Simulation summary

formula & symmetry & theory & remark & result \\
\hline
LaYRhGe & Amm2 & r2SCAN & - & interband imaginary permittivity ε″ at 3 eV 12; interband imaginary permittivity ε″ at 5 eV 7.9 \\
Sr12Zn5In & Immm & r2SCAN & - & 44 component of the elastic stiffness tensor in Voigt notation 11.3 GPa; 55 component of the elastic stiffness tensor in Voigt notation 12.0 GPa; 66 component of the elastic stiffness tensor in Voigt notation 12.9 GPa \\
LaMgRh2Si2 & P-3m1 & r2SCAN & metallic, and in good metals electrons carry most of the heat & B/G 1.80; longitudinal speed of sound 5.55 km/s; S-wave velocity VS 3.14 km/s; Debye sound velocity vD 3.49 km/s; Debye temperature (ΘD) 396 K; minimum lattice thermal conductivity 0.95 W/(m·K) \\
K2CrNpTe4 & P2/m & HSE06 & - & computed electronic band gap 0.54 eV \\
Ba2Co3N2 & Cmce & r2SCAN & - & net spin moment 0.00 μB per atom \\
Ru2HfGa & P4/mmm & r2SCAN & - & optical dielectric constant (real part, 633 nm) 12; imaginary permittivity ε″ at 633 nm 12 \\
Tb2RuB6 & Pbam & r2SCAN & - & bulk modulus B 207 GPa \\
LaRh3PtB & P6/mmm & r2SCAN & - & colour parameter L* 80; CIE 1976 a* coordinate -1; b* coordinate in CIELAB colour space 2; CIE 1976 a,b chroma 2 \\